{"formula": "KSrReH₉", "sg": "Pnma, no. 62", "xc": "DFT-HSE06", "computed E_gap [eV]": 0.00}
{"formula": "Cs₃Nb₂Br₉", "sg": "P6₃/mmc, no. 194", "xc": "r²SCAN+rVV10", "separation of the two highest valence bands in the VBM spin channel [eV]": 0.00}
{"formula": "Bi₄Ir₂O₁₁", "sg": "P-1, no. 2", "xc": "DFT-r2SCAN", "hydrostatic pressure coefficient of the energy gap [meV/GPa]": 4.8, "computed band gap volume deformation potential [eV]": -0.48, "computed hydrostatic deformation potential of the lowest direct gap (dE/d ln V) [eV]": -0.20, "log-log slope of magnetic moment versus volume": 1.93, "bulk modulus (K) [GPa]": 99.6}
{"formula": "Nb₂Ga₃", "sg": "P4/m, no. 83", "xc": "DFT-r2SCAN", "V_zz at the Nb nucleus [×10²¹ V/m²]": 5.39, "niobium electric field gradient (EFG) asymmetry parameter": 0.65, "Nb NQCC (absolute value) [MHz]": 41.7, "highest nuclear quadrupole resonance frequency of niobium [MHz]": 6.70}